DFT results

Compound & Symmetry & Theory & Mean bond length between the Mn site and its 6 nearest neighbours [Å] \\
\hline
CaMnS2O8 & C2/m & HSE & 2.198 \\